Computed values

Calculations on a defect-free freestanding 1H-MoS₂ monolayer with one S atom on it (atom at the site where it lands) with HSE06-D3(BJ) on r²SCAN+rVV10 geometries yield a calculated gap between the highest occupied and lowest unoccupied states at Γ for a sheet supercell of 81 atoms of 2.12 eV.